DFT results

Q: What does r²SCAN give for O at the fcc Ir Σ9 (114)[1-10] symmetric tilt GB (lowest-energy interstitial site, one solute atom per 1.25 nm²) (remark: this method missed its lab check)?
A: The segregation energy from substitutional solution in bulk iridium (negative when the solute is bound) is -1.28 eV.

Q: What does r2SCAN+rVV10 give for the reaction MoOF4 → MoOF3* + F* at a full inhibitor layer of bis(dimethylamino)dimethylsilane (bound by SiMe2(NMe2)2 + H* → SiC4H12N* + C2H7N; 2.1 per nm²), less one molecule per cell, on amorphous SiO2 with 4.1 OH per nm² (1.45 nm² cell) (remark: one patch of a glass that a learned potential made; the reference layer relaxed to a lower form; the slab has a lower form)?
A: The Bader charge on the reacting Si atom in the transition state is 3.34 e, the Bader charge on the reacting O atom in the transition state is -1.17 e, the Bader charge on the reacting Mo atom in the transition state is 2.96 e and the Bader charge on the reacting F atom in the transition state is -0.85 e.

Q: What does HSE06 ΔSCF on r2SCAN geometries give for an O atom (neighbours Ga at 1.95 Å (which has 6 O), In at 2.12 Å (5 O), Zn at 2.18 Å (5 O), In at 2.27 Å (5 O); 2.4 Å from the defect) at interstitial H (charge -1; as H on metal; nearest metals Zn at 1.8 Å, In at 1.8 Å, Ga at 2.5 Å, Ga at 3.1 Å and In at 3.2 Å) in In-Ga-Zn oxide (amorphous, 2:2:1 metal atomic ratio) (remark: not checked against measurements; a learned potential made the glass; usually not the lowest form at this charge; without the cell's charged background, about 0.2 eV higher per unit of positive charge)?
A: The O 1s binding energy relative to the average for oxygen in the defect-free film is -0.58 eV.

Q: What does r2SCAN+rVV10 with HSE06 band edges give for the Na_i defect in 2H-molybdenum diselenide (Δμ_i = 0 for all elements, relative to the elemental phases) (remark: a lower state may be missing; not checked against measurements)?
A: The formation energy ΔE_f with the Fermi level at the center of the bandgap is -0.29 eV and the preferred defect charge q with the electron chemical potential at mid-gap is 1 e.